Calculated properties

| Compound | Space group | Functional | Remark | ΔHf [eV per atom] |
|---|---|---|---|---|
| CuRu | P6̄m2 | LDA | - | 0.4 |
| AlRu₂Mo | P4/mmm | SevenNet-0 (machine-learned potential) | - | -0.4 |
| Sr2PdSe3 | Immm | LDA | doubtful: it includes the strain energy of another functional's geometry | -1.4 |
| WTiN₂ | P6̄m2 | LDA | - | -1.5 |
| HgNa₂O₂ | I4/mmm | PBE | doubtful: it includes the strain energy of another functional's geometry | -1.1 |
| SnZrO₄ | I4₁/amd | PBEsol | - | -2.4 |
| ordered Zr₀.₇₅Ti₀.₂₅N | Pm3̄m | PBE | - | -1.8 |
| AlZrHfN₃ | I4mm | PBEsol | - | -1.6 |
| C15 HfZn2 | Fd-3m | PW91 | - | -0.2 |
| Al₂ScGaN₄ | R3̄m | PET-OMAD-S (machine-learned potential) | - | -1.2 |
| NiNb₃ | Pm3̄m | MACE-MPA-0 (machine-learned potential) | - | 0.1 |
| ordered Hf₀.₇₅Ti₀.₂₅B₂ | P6/mmm | MS2 | doubtful: it includes the strain energy of another functional's geometry | -1.0 |